First-principles data

[rev-vdW-DF2] Ru(cyclo[C(CHCH3)CHCHCHCH]) adsorbed on Al-terminated RuAl(100): smallest bond length between Ru of the adsorbate and Al of the surface = 2.40 Å, d_min(Ru_ads-Ru_surf) = 2.94 Å, smallest bond length between C of the adsorbate and Al of the surface = 2.14 Å, maximum C–C bond distance in the adsorbate = 1.54 Å, longest Ru–C bond in the adsorbed species = 2.43 Å